Simulation summary

According to r²SCAN, nitrogen incorporated on the oxygen sublattice adjacent to hydrogen in an interstitial position (N_O–H_i) in alpha-quartz GeO2 (charge 0, C1 symmetry, local vibrational mode: the 3rd highest of 3, a bend or wag of H across its bond to N, in a phonon gap) has a mode kinetic energy fraction on the defect H of 0.48, a mode kinetic energy fraction on the defect N of 0.32, a kinetic energy distribution (KED) fraction for one germanium atom 1.81 Å from the defect's nitrogen of 0.06, a kinetic energy distribution (KED) fraction for one germanium atom 1.80 Å from the defect's nitrogen of 0.06 and a vibration angle of the defect's H atom with respect to the c-axis of 40 °. According to HSE, beryllium incorporated on the aluminum sublattice adjacent to hafnium incorporated on the aluminum sublattice (Be_Al–Hf_Al) in wurtzite AlN (#186) (most stable configuration of each charge state) (remark: not checked against measurements) has a relaxation volume (charge state +1, electron reservoir at the VBM) of 6.2 Å³, a charge-state +1 relaxation volume, Fermi level pinned to the conduction band edge of 13.2 Å³, a gradient of formation energy against tensile biaxial strain, (001) plane, charge +1, p-type limit (EF at VBM) of -32 meV/%, a rate of change of the formation energy with uniaxial-stress tensile strain along [100], q = +1, Fermi energy at the valence band edge, lowest value over orientations of -14 meV/% and a max. dE_f/dε over orientations (uniaxial stress ∥ [100], tensile ε > 0, q = +1, EF = E_VBM) of -9 meV/%. At the HSE level, V_Ga near the interface of SiO2 on the polar faces of Al0.25Ga0.75N (Al0.25Ga0.75N (000-1) N-face against SiO2, interface 2, 1.2 Å into Al0.25Ga0.75N, site bonded to 4 N) (remark: one site in one model; the defect moves or rebonds away from this site; not converged with the cell's size; an unsure charge correction; this method missed its lab check) shows an E(-2/-3) − EV, with EV of Al0.25Ga0.75N of 2.27 eV, a trap depth below the Al0.25Ga0.75N conduction band edge, -2/-3 transition of 1.45 eV, an ε(-2/-3) − E_VBM, a-SiO2 of 3.16 eV and an Ec − E(-2/-3), amorphous SiO2 of 4.31 eV. At the HSE06 (relaxed in HSE06) level, amorphous gallium zinc oxide (2:1 Ga:Zn) with one O replaced by N (n-type limit (EF at the CBM), references ½N2 and ½O2) (remark: a learned potential made the glass; not checked against measurements, and a related check on crystals missed) shows a σ(E_f) over sites, q = +1 of 0.34 eV, a σ(E_f) over sites, q = 0 of 0.18 eV and a σ(E_f) over sites, q = -1 of 0.34 eV. According to RPBE//rev-vdW-DF2, the reaction Me-amd* → CH3NC(CH3)NCH2* + H* on Ni/Si-terminated NiSi(010) (axes b < a < c) (Me-amd: N,N'-dimethylacetamidinate) (remark: not checked against measurements) has a reaction energy with each species adsorbed separately of -0.20 eV. At the optB86b-vdW on r2SCAN geometries level, Nb on Ti's site in TiB2 (P6/mmm) (remark: not checked against measurements; may not be converged with the cell's size) shows a solution energy of Nb relative to bulk Nb and bulk Ti of 0.81 eV. According to LDA, rock-salt MgO with 2 Sc and 2 Li on Mg sites in a 16-formula-unit supercell (most stable ordering found, relaxed to zero stress, space group C2/m, pc axes ordered a ≤ b ≤ c, single domain at 0 K, clamped lattice) (remark: not checked against measurements; r2SCAN+rVV10 misses the rise in permittivity seen in real (Be,Mg)O films) has a dielectric constant along c between fields of ±1 MV/cm of 12.1, an induced polarisation along the c axis at 1 MV/cm of 0.98 μC/cm² and a c-axis energy storage density (ESD) at 1 MV/cm of 0.49 J/cm³. According to r2SCAN+rVV10 on rev-vdW-DF2 geometries, one Re atom on a substrate-free 1H-NbS2 single layer with an isolated S vacancy in the upper atomic plane of S (remark: this method missed its lab check; noisy, as this method makes the sheet falsely magnetic) has an E_sheet + E_free atom − E_sheet+atom at the most stable site of 5.64 eV, an energy at the penetration transition state, referenced to the free atom of -3.76 eV, an energy of the lowest-energy site referenced to the adatom on the pristine sheet of 0.34 eV and an energy change from an adatom on the pristine sheet to the transition state for crossing the sheet of 2.22 eV. At the GGA-PBEsol level, the band of the O-H stretch of hydrogen-bonded OH bonded to Si (the lower in wavenumber of 2 such; one mode per cell) at the reacting site before the step O-H* + O-Si(nPr)Cl2* → (O)2Si(nPr)Cl* + HCl (earlier: Si(nPr)Cl3 binds at O-H and loses Cl as HCl) on OH-terminated amorphous SiO2 (4.1 OH nm⁻²) (1.5 nm² surface cell) (remark: one small patch, and a learned potential made the glass) shows an average length of the stretching bonds of 0.998 Å. According to r²SCAN, a Ga atom (bonded to 4 O; 2.02 Å from the defect) at an O vacancy (charge +2; the missing O was bonded to 3 Ga; nearest metals Ga at 1.5 Å, Ga at 2.0 Å, Ga at 2.8 Å, Ga at 3.0 Å and Ga at 3.4 Å) in amorphous gallium zinc oxide with an atomic Ga:Zn ratio of 5:1 (remark: not checked against measurements; a learned potential made the glass; without the cell's charged background, about 0.2 eV higher per unit of positive charge; with the core hole its sign may differ) has an initial-state Ga 1s core-level binding energy shift relative to the Ga average in the defect-free film of -0.35 eV and an initial-state contribution to the Ga 1s binding energy shift, referenced to the same atom with no defect present of -0.23 eV. According to r²SCAN, magnesium incorporated on the gallium sublattice adjacent to silicon incorporated on the gallium sublattice (Mg_Ga–Si_Ga) in zinc-blende GaAs (charge 0, atom: Si with 4 As at 2.35 to 2.40 Å, part of the defect) has a ground-state Bader charge of Si of 1.20 e. At the r2SCAN on r2SCAN+rVV10 geometries level, the reaction Te-O + HF → Te-F + H-O of one molecule with one Te-O bond in non-crystalline TeO2 (local geometry of one site selected for a low transition state: Te–O 1.89 Å, Te–O–Te 107°, 4 O nearest neighbours at the attacked Te, 2 Te at the leaving O) (remark: not checked against measurements; a learned potential made the glass) shows an energy of the molecular precursor state relative to the gas-phase molecule plus the empty glass of -0.63 eV. According to r2SCAN+rVV10//rev-vdW-DF2, the surface reaction HCOOH_ads → HCO_ads + OH_ads on Mo(321) with an I precoverage of 5.4 × 10¹⁴ atoms/cm² (supercell area of 1.11 nm²) (remark: the same calculation in rev-vdW-DF2 missed its lab check on clean surfaces' barriers; the layer rearranges into a higher form than its reference, and a lower one may exist) has a forward barrier Ea,fwd, referenced to the adsorbed reactant of 0.39 eV, a reverse activation barrier from the separately adsorbed products of 1.98 eV and a transition-state energy relative to that on the clean surface, both referenced to the gas phase of 1.39 eV. At the r²SCAN level, substitutional palladium adjacent to hydrogen in an interstitial position (Pd_Si–H_i) in Si-I (most stable configuration of each charge state) (remark: the spin is unsure) shows a lowest principal value of the elastic dipole tensor for q = -1, EF = E_VBM (positive = expansive) of -10.0 eV, a second-largest principal value of the elastic dipole tensor Pij at q = -1 with the Fermi level at the valence band edge (positive sign for expansion) of 3.5 eV and a maximum principal elastic dipole, charge -1, EF − E_VBM = 0 (positive for expansion) of 7.2 eV. According to GGA-PBEsol, a random distribution of Ag on the Al sublattice of Al3Sc (#221) (Al-site fraction 8%, overall site fraction 5.8/100) has an rms displacement u_rms of atoms from their lattice sites of 0.04 Å and an ε_max, largest principal strain against the volume-matched perfect crystal, in any cell, ±2 pp of 0.1 %. At the DD-RSH-CAM level, silver incorporated on the zinc sublattice (Ag_Zn) in ordered Mg0.5Zn0.5O (#26) (atomically ordered alloy) (remark: less sure for a partly filled d or f shell; the host's gap may be too wide; this method missed its lab check) shows a transition level ε(+/0) measured from the VBM of 1.79 eV, a transition level ε(+/0) measured down from the CBM of 3.94 eV, a transition level ε(0/-) measured from the VBM of 2.88 eV and a transition level ε(0/-) measured down from the CBM of 2.85 eV. According to rev-vdW-DF2, Co on C(111) diamond fully capped with H (one per top C atom), single-adatom limit (remark: the same calculation in r2SCAN+rVV10 missed its lab check on barriers; it may desorb before it hops; it has partly or wholly broken a bond of the surface) has a hopping diffusion barrier E_hop along the lowest-barrier direction of 1.108 eV. According to PBE0-D3(BJ)/SMD//B3LYP-D4, Si-O scission by OH⁻(aq) in Si(CH2CH2CF3)(CH3)2-OSiH3 (silylated oxide/low-k cluster model) (3 extra explicit H2O, [etchant] = 1 M, associative pathway) (remark: this method missed its lab check) has a Gibbs free energy barrier at 25 °C (largest rise from the reactants or any preceding minimum) of 77.9 kJ/mol and a log10 of the pseudo-first-order Eyring rate constant per bond in s⁻¹ at 25 °C and 1 mol/L etchant of -0.9. According to LDA on r2SCAN+rVV10 geometries, a shorted parallel-plate capacitor made of (0001)-oriented WZ Al0.67Sc0.33N and (111)-oriented, titanium-terminated TiN electrodes (8 cation planes thick, ordered alloy with zigzag chains of the rarer cation, rock-salt TiN strained to fit the film, single domain, with Y in place of all the outermost cations at its top interface, polarized away from the top interface) (remark: not checked against measurements; the electrode is strained by up to 5.6%; carriers spilled into the film in r2SCAN+rVV10, so barriers and fields reflect a pinned band edge, not the interface) has a Φn(top interface) − Φn(stoichiometric top interface) of -1.26 eV. At the r2SCAN + transition-state theory level, interstitial hydrogen in amorphous indium tin zinc oxide (In:Sn:Zn = 1:1:1) (structure 2, 150 atoms per cell) (remark: a learned potential made the glass; the activation energy is too high, to judge by measurements on In-Ga-Zn oxides) shows an activation energy for defect diffusion (charge +1, 100–400 °C) of 1.30 eV and a log10 D0 (cm²/s), q = +1, 100–400 °C of -2.6. At the r2SCAN ΔSCF on HSE06 geometries level, an O atom (bonded to 3 Al at 1.80 to 2.06 Å; 5.1 Å from the defect's centre; 3.2 Å into the amorphous Al2O3 from the interface) at an O vacancy (charge 0; 1.2 Å into the amorphous Al2O3 from the interface) in a stack of amorphous Al2O3 on amorphous InGa3Zn2O8 (remark: atoms' shifts narrowly missed their lab check; one small model of the interface; includes a wider rearrangement of the stack; atoms move off their sites) shows a ΔBE (O 1s, same atom, with defect minus without) of 0.51 eV. According to r²SCAN, copper substituted on an Si site at the coincidence interface of tetragonal MoSi2(110) with Si-terminated 3C-polytype SiC(111) (most favorable segregation site, 1 solute per 0.71 nm², supercell with 4:9 surface cells, rotation angle 0.1°, in-plane strains in SiC of -2% and -2.3%) (remark: an idealized interface, with no sites tried inside the SiC) has a r_min(Cu–Si) measured from the solute of 2.37 Å, a r_min(Cu–Mo) measured from the solute of 2.57 Å, a Bader charge of the Cu solute of -0.26 e, a Hirshfeld magnetic moment on the Cu solute atom of 0.00 μ_B and a Voronoi volume of the Cu solute of 14.3 Å³. At the r2SCAN with HSE06 band edges + a polaron self-interaction correction level, cadmium incorporated on the hafnium sublattice (Cd_Hf) in ordered Hf0.5Zr0.5O2 (#2) (atomically ordered alloy) (remark: a charge may not be stable) shows a zero-phonon line for electron capture in charge state -1 of 4.15 eV, a relaxation energy for electron capture in charge state -1 of 1.08 eV, a mean phonon energy ħω for electron capture at q = -1 of 52 meV, a lower bound on the Huang–Rhys factor S for electron capture in charge state -1 of 20.9, a classical electron capture barrier ΔEb (initial charge -1) of 2.19 eV and a spectral width of the emission at room temperature (e⁻ capture, initial q = -1) of 0.64 eV. According to PBEsol at r2SCAN's lattice, nitrogen incorporated on the oxygen sublattice adjacent to tin incorporated on the indium sublattice (N_O–Sn_In) in cubic In2O3 (charge state 0, C1 symmetry) has a N–Sn bond length at the defect of 2.074 Å. At the PW6B95-D3(BJ)//ωB97X-D3(BJ) level, the product complex of the gas-phase abstraction Si(CH3)3(N(CH3)2) + F → Si(CH3)3(N(CH2)(CH3)) + HF (in the doublet electronic state) (remark: not checked against measurements) shows an enthalpy relative to the separated reactants at 298 K of -224.2 kJ/mol. At the r2SCAN-D4//ωB97X-D3(BJ) level, the gas-phase ion-pair formation e⁻ + Pt(CO)2(NCMe) → Pt(CO)2⁻ + MeCN⁺ + e⁻ (NCMe: acetonitrile) (remark: not checked against measurements) shows a minimum energy thermochemically required for the reaction at 0 K of 11.13 eV. At the HSE06 on r2SCAN geometries level, an O atom (of a hydroxyl; neighbours Ga at 1.87 Å (which has 4 O), In at 2.19 Å (5 O); H at 0.999 Å; 1.0 Å from the defect) at interstitial H (charge +1; as a hydroxyl; nearest metals Ga at 2.4 Å, In at 2.6 Å, Ga at 2.7 Å, Ga at 2.9 Å and Ga at 3.0 Å) in amorphous In-Ga oxide (In:Ga = 1:5) (remark: such values missed their lab check; a learned potential made the glass) shows a ¹⁷O NMR quadrupolar coupling parameter C_Q of 6.50 MHz and an asymmetry parameter of the nuclear quadrupole interaction of 0.47. According to r²SCAN, Ti diffusion along the Σ19 (331)[1-10] symmetric tilt grain boundary in fcc Al (remark: this method missed its lab check) has an activation energy for diffusion along [1-10] (including any defect formation energy) of 1.39 eV, an activation energy for diffusion along [11-6] (including any defect formation energy) of 1.77 eV, a minimum activation energy over directions, referenced to bulk diffusion of -0.93 eV and a Qgb − Qv + E_seg (minimum over directions, E_seg < 0 for segregation) of -1.01 eV. According to HSE, an O vacancy near the interfaces of ZrO2 over SiO2 on Si(001) (2.7 Å into amorphous SiO2 from interface 3 (second SiO2/ZrO2 interface), site bonded to 1 Si and 1 Zr) (remark: one site in one model) has a total spin moment in charge state +1 of 1 μ_B, a d_min(Si-Zr) across the vacancy, q = +1 of 3.89 Å and a Hirshfeld spin moment of the Si atom carrying the most spin, charge state +1 of 0.55 μ_B. According to r2SCAN+rVV10, Gd on Zn's site in ZnTe (F-43m) has a r_min(Gd–Te), charge state q = +1 of 2.95 Å, a gadolinium displacement from the lattice site in the +1 charge state of 2.05 Å, a r_min(Gd–Zn), charge state q = 0 of 2.82 Å, a gadolinium displacement from the lattice site in the 0 charge state of 2.32 Å, a r_min(Gd–Zn), charge state q = -1 of 2.81 Å and a gadolinium displacement from the lattice site in the -1 charge state of 0.29 Å. At the PBE0-D3(BJ)/SMD//B3LYP-D4 with no outer waters level, the aqueous conversion of [Co(C7H6N2)(OH)(H2O)3]⁺ (trigonal bipyramidal, quartet, ligand bound by 1 ring N, protonated at ring N) to [Co(C7H6N2)(OH)(H2O)2]⁺ (tetrahedral, quartet, ligand bound by 1 ring N, protonated at ring N) (balanced by liquid water; ligand, in any protonation state: benzimidazole) (remark: not checked against measurements) shows a standard Gibbs energy change (ΔG°, 25 °C) of -3.3 kJ/mol. At the HSE06 on r2SCAN geometries level, an In atom (bonded to 6 O; 3.53 Å from the defect) at an O vacancy holding one H (charge +1; as H on metal; the missing O was bonded to 3 In and 1 Zn; nearest metals Zn at 2.0 Å, In at 2.1 Å, In at 2.2 Å, In at 2.8 Å and In at 3.5 Å) in amorphous indium zinc oxide with an atomic In:Zn ratio of 2:1 (remark: such values missed their lab check, which had only other elements; a learned potential made the glass) shows a ¹¹⁵In NMR quadrupolar coupling parameter C_Q of -119 MHz.